r2SCAN meta-GGA predicts that a neutral C interstitial in Sc$_3$ZnO [P6$_3$/m] (30 atoms per supercell) has a D(E) averaged from about 0.4 eV below to about 0.4 eV above E$_F$ of 0.691 states/eV per atom.
vdW-DF2 predicts that the (100) surface of CuIrS2 [P2/m] (17.7 Å film) (remark: doubtful: it includes the strain energy of another functional's geometry) has a γ$_{surf}$ of 0.8 J/m².
PBEsol+DMFT predicts that Ca replacing Y in YVOSe$_2$ [C2/m] (1 out of 6) has a largest paramagnetic-state d-shell local moment at long times of 2.073 μ_B and a largest instantaneous d-shell magnetic moment of 2.453 μ_B.
r2SCAN+D3(BJ)-ATM gives the (001) surface of TaRhP [Pnma] (14.3 Å film) a γ$_{surf}$ of 2.5 J/m².